{"formula": "CHC* + O* → C2* + OH* on Mo(111)", "xc": "r²SCAN+rVV10//rev-vdW-DF2", "remark": "the same calculation in rev-vdW-DF2 missed its lab check", "energy barrier measured from the isolated adsorbed reactants [eV]": 0.94}
{"formula": "Rh(CH₂CHCH₂)₃* + H* → Rh(CH₂CHCH₂)₂* + CH₃CHCH₂* on Rh(211)", "xc": "rev-vdW-DF2", "remark": "this method missed its lab check; the saddle is only one stage's, and another may be higher; DFT didn't follow the whole path", "energy barrier measured from the isolated adsorbed reactants [eV]": 1.07}
{"formula": "conversion of surface-bound cyclo[CCH₂CH₂CHCCH₂CH₂CH] to cyclo[CCH₂CH₂CHCCHCH₂CH] by O adatoms, with OH* as co-product, on Ir(111)", "xc": "rev-vdW-DF2", "remark": "this method missed its lab check", "energy barrier measured from the isolated adsorbed reactants [eV]": 1.19}
{"formula": "the reaction Ru(tmm)(CO)3* + O* → Ru(CH2C(CH)CH2)(CO)3* + OH* on Ru(0001)", "case": "tmm: trimethylenemethane", "xc": "rev-vdW-DF2", "remark": "this method missed its lab check", "energy barrier measured from the isolated adsorbed reactants [eV]": 1.50}